Computed values

Formula; Case; Method; Remark; Total energy minus that of the monoclinic film [meV per formula unit]
t-phase ZrO2 (P42/nmc) with 6.25% Ca (cation-site basis) and 3.12% compensating O vacancies (O-site basis); ε_xx = ε_yy = +2% referred to the polar phase's (111) plane, this phase's own lowest-energy orientation, one SQS realization, Zr30Ca2O62; HSE06 on r²SCAN+rVV10 geometries; "the same calculation in r2SCAN+rVV10 missed its lab check; the tetragonal cell is distorted, and is tetragonal only on average"; -41.3
Al-doped antipolar orthorhombic Pbca HfO2 with 12.5% Al on the cation sites and 3.12% charge-compensating O vacancies on the O sites; ε_xx = ε_yy = +2% referred to the polar phase's (111) plane, this phase's own lowest-energy orientation, one SQS realization, Hf28Al4O62; HSE06 on r²SCAN+rVV10 geometries; "not checked against measurements; the monoclinic phase is strongly distorted"; 69.6
Al-doped antipolar orthorhombic Pbca Hf0.5Zr0.5O2 with 12.5% Al on the cation sites and 3.12% charge-compensating O vacancies on the O sites; ε_xx = ε_yy = +2% referred to the polar phase's (111) plane, this phase's own lowest-energy orientation, one SQS realization, Hf14Zr14Al4O62; HSE06 on r²SCAN+rVV10 geometries; not checked against measurements; 37.9